DFT results

compound & case & method & remark & result \\
\hline
amorphous Ga-Zn oxide (Ga:Zn = 1:5) & O atom (bonded to 4 Zn; 3.19 Å from the defect) at interstitial H (charge -1; as a hydroxyl; nearest metals Zn at 2.5 Å, Zn at 2.5 Å, Zn at 2.6 Å, Zn at 2.6 Å and Zn at 2.9 Å) & HSE06 on r2SCAN geometries & such values missed their lab check; a learned potential made the glass; it may ionize in a larger cell; metals trap two of the electrons, and in HSE06 such forms are almost never as stable as charge +1; includes a lasting rearrangement of the glass & C_Q(¹⁷O) -1.65 MHz \\
In-Zn-O in the amorphous phase (In:Zn at. ratio 1:5) & O atom (bonded to 2 In and 2 Zn; 3.79 Å from the defect) at an O vacancy holding one H (charge +1; as H on metal; the missing O was bonded to 1 In and 3 Zn; nearest metals Zn at 2.0 Å, Zn at 2.2 Å, In at 2.6 Å, Zn at 2.7 Å and Zn at 3.2 Å) & LAK on r2SCAN geometries & such values missed their lab check; a learned potential made the glass & C_Q(¹⁷O) -1.77 MHz \\
Ga-Zn-O in the amorphous phase (Ga:Zn at. ratio 5:1) & O atom (neighbours Ga at 1.83 Å (which has 4 O), Ga at 1.91 Å (4 O), Zn at 1.99 Å (4 O); 2.49 Å from the defect) at interstitial H (charge -1; as H on metal; nearest metals Ga at 1.6 Å, Ga at 2.3 Å, Ga at 2.8 Å, Ga at 2.9 Å and Zn at 3.0 Å) & r²SCAN & such values missed their lab check; a learned potential made the glass; usually not the lowest form at this charge & C_Q(¹⁷O) 6.08 MHz; quadrupole asymmetry parameter η 0.73 \\
In-Ga-O in the amorphous phase (In:Ga at. ratio 1:2) & O atom (bonded to 1 In and 2 Ga at 1.83 to 2.16 Å), defect-free, melt-quenched sample 3 & LAK on r2SCAN geometries & such values missed their lab check; a learned potential made the glass; the sign means little, as η is near 1 & C_Q(¹⁷O) 4.17 MHz \\
amorphous In-Ga oxide (In:Ga = 1:5) & O atom (bonded to 3 Ga; to 2 Ga without the defect; 3.96 Å from the defect) at interstitial H (charge +1; as a hydroxyl; nearest metals Ga at 2.4 Å, Ga at 2.5 Å, Ga at 2.9 Å, In at 3.0 Å and Ga at 3.1 Å) & r²SCAN & such values missed their lab check; a learned potential made the glass; includes a lasting rearrangement of the glass & C_Q(¹⁷O) 5.36 MHz; quadrupole asymmetry parameter η 0.35 \\
In-Zn-O in the amorphous phase (In:Zn at. ratio 1:3) & O atom (bonded to 2 In and 2 Zn; 3.91 Å from the defect) at an O vacancy with one H 3.9 Å away (charge -1; as H on metal; the missing O was bonded to 1 In and 3 Zn; the metals nearest to the vacant site are Zn at 1.5 Å, Zn at 1.7 Å, Zn at 1.8 Å, Zn at 2.6 Å and Zn at 2.9 Å) & HSE06 on r2SCAN geometries & such values missed their lab check; a learned potential made the glass; metals trap two of the electrons, and in HSE06 such forms are almost never as stable as charge +1; the sign means little, as η is near 1 & C_Q(¹⁷O) -2.23 MHz \\
Ga-Zn-O in the amorphous phase (Ga:Zn at. ratio 1:1) & O atom (bonded to 3 Ga; 3.03 Å from the defect) at an O vacancy (charge 0; the missing O was bonded to 2 Ga and 1 Zn; nearest metals Ga at 1.5 Å, Ga at 1.6 Å, Zn at 2.3 Å, Zn at 3.3 Å and Ga at 3.6 Å) & r²SCAN & such values missed their lab check; a learned potential made the glass & C_Q(¹⁷O) 4.98 MHz; quadrupole asymmetry parameter η 0.47 \\
amorphous multicomponent oxide with In, Ga and Zn cations in a mole ratio of 3:2:1 & O atom (bonded to 2 Ga and 1 Zn; 2.74 Å from the defect) at an O vacancy (charge +2; the missing O was bonded to 1 In, 1 Ga and 1 Zn; nearest metals Ga at 2.2 Å, In at 2.5 Å, Zn at 2.6 Å, In at 3.1 Å and Ga at 3.5 Å) & HSE06 on r2SCAN geometries & such values missed their lab check; a learned potential made the glass; the sign means little, as η is near 1 & C_Q(¹⁷O) -5.67 MHz \\
amorphous multicomponent oxide with In, Ga and Zn cations in a mole ratio of 10:1:1 & O atom (bonded to 3 In and 1 Ga; 3.95 Å from the defect) at interstitial H (charge +1; as a hydroxyl; nearest metals Zn at 2.5 Å, In at 2.8 Å, In at 2.9 Å, In at 3.0 Å and In at 3.0 Å) & HSE06 on r2SCAN geometries & such values missed their lab check; a learned potential made the glass; the structure isn't a minimum in HSE06; includes a lasting rearrangement of the glass & C_Q(¹⁷O) -2.63 MHz \\
low-density amorphous InGaZnO4 (4.75 g/cm³) & O atom (bonded to 2 In and 1 Ga; to 2 In, 1 Ga and 1 Zn without the defect; 2.73 Å from the defect) at an O vacancy holding two H (charge 0; as two H on metals; the missing O was bonded to 2 In, 1 Ga and 1 Zn; nearest metals In at 2.0 Å, Ga at 2.3 Å, Zn at 2.6 Å, In at 2.6 Å and Zn at 3.5 Å) & HSE06 on r2SCAN geometries & such values missed their lab check; a learned potential made the glass; includes a lasting rearrangement of the glass & C_Q(¹⁷O) 3.30 MHz \\
In-Zn-O in the amorphous phase (In:Zn at. ratio 2:1) & O atom (bonded to 4 In; 3.41 Å from the defect) at interstitial H (charge +1; as a hydroxyl; nearest metals Zn at 2.4 Å, In at 2.8 Å, In at 2.8 Å, In at 2.9 Å and In at 3.2 Å) & LAK on r2SCAN geometries & such values missed their lab check; a learned potential made the glass & C_Q(¹⁷O) 1.55 MHz \\
amorphous multicomponent oxide with In, Ga and Zn cations in a mole ratio of 1:1:2 & O atom (bonded to 2 Ga and 1 Zn; 3.69 Å from the defect) at interstitial H (charge +1; as a hydroxyl; nearest metals Ga at 2.5 Å, Zn at 2.6 Å, Ga at 2.7 Å, In at 2.7 Å and In at 2.8 Å) & LAK on r2SCAN geometries & such values missed their lab check; a learned potential made the glass; includes a lasting rearrangement of the glass & C_Q(¹⁷O) 4.23 MHz \\
In-Zn-O in the amorphous phase (In:Zn at. ratio 5:1) & O atom (bonded to 1 In and 3 Zn; 3.29 Å from the defect) at an O vacancy holding one H (charge +1; as H on metal; the missing O was bonded to 1 In and 2 Zn; nearest metals Zn at 1.8 Å, Zn at 1.9 Å, In at 2.0 Å, In at 3.2 Å and In at 3.7 Å) & HSE06 on r2SCAN geometries & such values missed their lab check; a learned potential made the glass & C_Q(¹⁷O) 3.27 MHz \\
amorphous multicomponent oxide with In, Ga and Zn cations in a mole ratio of 2:1:3 & O atom (bonded to 1 In, 1 Ga and 1 Zn; 3.34 Å from the defect) at an O vacancy (charge 0; the missing O was bonded to 1 In and 2 Zn; nearest metals Zn at 1.2 Å, In at 1.8 Å, Zn at 2.5 Å, Zn at 3.3 Å and Zn at 3.3 Å) & r²SCAN & such values missed their lab check; a learned potential made the glass & C_Q(¹⁷O) 4.45 MHz; quadrupole asymmetry parameter η 0.56 \\
In2O3 in the amorphous phase & O atom (bonded to 4 In at 2.12 to 2.27 Å), defect-free, melt-quenched sample 5 & r2SCAN with semicore states & such values missed their lab check; a learned potential made the glass & C_Q(¹⁷O) -1.40 MHz \\
amorphous multicomponent oxide with In, Ga and Zn cations in a mole ratio of 4:2:3 & O atom (bonded to 1 In and 2 Zn; 2.76 Å from the defect) at an O vacancy with one H 2.8 Å away (charge -1; as H on metal; the missing O was bonded to 3 In; the metals nearest to the vacant site are In at 1.9 Å, In at 2.0 Å, In at 2.5 Å, In at 3.1 Å and In at 3.2 Å) & r²SCAN & such values missed their lab check; a learned potential made the glass; metals trap two of the electrons, and in HSE06 such forms are almost never as stable as charge +1 & C_Q(¹⁷O) 5.72 MHz; quadrupole asymmetry parameter η 0.88 \\
amorphous multicomponent oxide with In, Ga and Zn cations in a mole ratio of 4:1:1 & O atom (bonded to 4 In; 2.72 Å from the defect) at an O vacancy holding one H (charge -1; as H on metal; the missing O was bonded to 3 In; nearest metals In at 1.4 Å, In at 2.2 Å, In at 2.6 Å, In at 3.6 Å and Ga at 3.8 Å) & HSE06 on r2SCAN geometries & such values missed their lab check; a learned potential made the glass; metals trap two of the electrons, and in HSE06 such forms are almost never as stable as charge +1; includes a lasting rearrangement of the glass & C_Q(¹⁷O) -2.53 MHz \\
Ga-Zn-O in the amorphous phase (Ga:Zn at. ratio 1:2) & O atom (bonded to 1 Ga and 3 Zn; 3.19 Å from the defect) at an O vacancy (charge 0; the missing O was bonded to 2 Ga and 1 Zn; nearest metals Zn at 1.5 Å, Ga at 1.9 Å, Ga at 2.4 Å, Ga at 2.9 Å and Zn at 3.2 Å) & r²SCAN & such values missed their lab check; a learned potential made the glass; includes a lasting rearrangement of the glass & C_Q(¹⁷O) -2.13 MHz; quadrupole asymmetry parameter η 0.70 \\
amorphous multicomponent oxide with In, Ga and Zn cations in a mole ratio of 2:1:2 & O atom (bonded to 2 In and 1 Zn; 3.21 Å from the defect) at an O vacancy (charge 0; the missing O was bonded to 2 In and 1 Ga; nearest metals In at 1.5 Å, In at 2.0 Å, Ga at 2.1 Å, Ga at 3.2 Å and Zn at 3.4 Å) & HSE06 on r2SCAN geometries & such values missed their lab check; a learned potential made the glass & C_Q(¹⁷O) 4.06 MHz \\
Ga2O3 in the amorphous phase & O atom (bonded to 3 Ga; 3.51 Å from the defect) at an O vacancy holding one H (charge +1; as H on metal; the missing O was bonded to 3 Ga; nearest metals Ga at 2.0 Å, Ga at 2.0 Å, Ga at 2.2 Å, Ga at 3.1 Å and Ga at 3.3 Å) & LAK on r2SCAN geometries & such values missed their lab check; a learned potential made the glass & C_Q(¹⁷O) 5.61 MHz \\
amorphous Ga-Zn oxide (Ga:Zn = 2:1) & O atom (bonded to 2 Ga and 1 Zn; 2.62 Å from the defect) at an O vacancy holding one H (charge +1; as H on metal; the missing O was bonded to 2 Ga and 1 Zn; nearest metals Ga at 1.6 Å, Zn at 2.4 Å, Ga at 2.4 Å, Ga at 3.1 Å and Ga at 3.1 Å) & LAK on r2SCAN geometries & such values missed their lab check; a learned potential made the glass & C_Q(¹⁷O) 5.25 MHz \\
In-Zn-O in the amorphous phase (In:Zn at. ratio 1:1) & O atom (bonded to 3 In and 1 Zn at 1.93 to 2.18 Å), defect-free, melt-quenched sample 7 & r2SCAN with semicore states & such values missed their lab check; a learned potential made the glass; the sign means little, as η is near 1 & C_Q(¹⁷O) -1.79 MHz \\
In-Ga-O in the amorphous phase (In:Ga at. ratio 2:1) & O atom (bonded to 1 In and 2 Ga; 2.95 Å from the defect) at interstitial H (charge +1; as a hydroxyl; nearest metals Ga at 2.3 Å, In at 2.4 Å, Ga at 2.6 Å, In at 3.0 Å and In at 3.4 Å) & LAK on r2SCAN geometries & such values missed their lab check; a learned potential made the glass & C_Q(¹⁷O) 5.28 MHz \\
amorphous In-Ga-Zn oxide (In:Ga:Zn = 2:3:1) & O atom (bonded to 1 In, 2 Ga and 1 Zn at 1.88 to 2.13 Å), defect-free, quenched sample 5 & LAK on r2SCAN geometries & such values missed their lab check; a learned potential made the glass & C_Q(¹⁷O) -2.06 MHz \\
amorphous multicomponent oxide with In, Ga and Zn cations in a mole ratio of 5:1:6 & O atom (bonded to 1 In and 3 Zn; 2.54 Å from the defect) at interstitial H (charge -1; as a hydroxyl; nearest metals Zn at 2.3 Å, Zn at 2.4 Å, Zn at 2.5 Å, In at 2.5 Å and Zn at 2.8 Å) & LAK on r2SCAN geometries & such values missed their lab check; a learned potential made the glass; it may ionize in a larger cell; metals trap two of the electrons, and in HSE06 such forms are almost never as stable as charge +1 & C_Q(¹⁷O) -1.68 MHz \\
In-Zn-O in the amorphous phase (In:Zn at. ratio 1:2) & O atom (bonded to 1 In and 3 Zn; 2.76 Å from the defect) at interstitial H (charge -1; as H on metal; nearest metals Zn at 1.7 Å, Zn at 1.7 Å, Zn at 2.6 Å, Zn at 2.7 Å and Zn at 2.9 Å) & r²SCAN & such values missed their lab check; a learned potential made the glass; usually not the lowest form at this charge; includes a lasting rearrangement of the glass & C_Q(¹⁷O) -3.08 MHz; quadrupole asymmetry parameter η 0.66 \\
amorphous multicomponent oxide with In, Ga and Zn cations in a mole ratio of 1:2:1 & O atom (bonded to 3 Ga and 1 Zn; 3.00 Å from the defect) at an O vacancy holding one H (charge +1; as H on metal; the missing O was bonded to 1 In and 2 Ga; nearest metals Ga at 1.8 Å, In at 2.3 Å, Zn at 2.8 Å, Zn at 2.8 Å and Zn at 3.1 Å) & r²SCAN & such values missed their lab check; a learned potential made the glass & C_Q(¹⁷O) 3.53 MHz; quadrupole asymmetry parameter η 0.66 \\
amorphous In-Ga-Zn oxide (In:Ga:Zn = 3:1:1) & O atom (bonded to 4 In; 3.26 Å from the defect) at an O vacancy holding two H (charge 0; as two H on metals; the missing O was bonded to 4 In; nearest metals In at 2.1 Å, In at 2.2 Å, In at 2.4 Å, In at 2.6 Å and In at 3.8 Å) & r²SCAN & such values missed their lab check; a learned potential made the glass; the structure isn't a minimum in HSE06 & C_Q(¹⁷O) -1.94 MHz; quadrupole asymmetry parameter η 0.88 \\
amorphous In-Ga-Zn oxide (In:Ga:Zn = 1:4:1) & O atom (bonded to 1 In, 2 Ga and 1 Zn; 3.02 Å from the defect) at an O vacancy (charge 0; the missing O was bonded to 1 In and 2 Ga; nearest metals In at 1.2 Å, Ga at 1.6 Å, Ga at 3.2 Å, Ga at 3.3 Å and Ga at 3.4 Å) & HSE06 on r2SCAN geometries & such values missed their lab check; a learned potential made the glass; includes a lasting rearrangement of the glass & C_Q(¹⁷O) -3.94 MHz \\